First-principles data

PBEsol run on SnSiO4 (P63, #173) (remark: doubtful: the cell and its end members may not have kept one structure) finished: energy of mixing ΔE_mix (reference states: SiO2 and SnO2, both in space group P6322) = 8.695 meV/atom